Simulation summary

HSE06 on r2SCAN geometries gives an O atom (bonded to 1 In, 2 Ga and 1 Zn; 3.76 Å from the defect) at an O vacancy holding one H (charge +1; as H on metal; the missing O was bonded to 1 Ga and 3 Zn; nearest metals Ga at 1.9 Å, Zn at 2.1 Å, Zn at 2.7 Å, Zn at 3.3 Å and Zn at 3.4 Å) in low-density amorphous InGaZnO₄ (5.53 g/cm³) (remark: such values missed their lab check; a learned potential made the glass) a quadrupole coupling C_Q of ¹⁷O of -2.91 MHz.